First-principles data

Calculations on Pb₂Hf₇O₁₆ (R3̄, no. 148) (+1.8% shear strain between [1-100] and [0001]) with HSE yield a calculated smallest direct gap of 4.876 eV, an energy relative to the unstrained cell of 1.270 meV/atom and a shear stress of 1.810 GPa.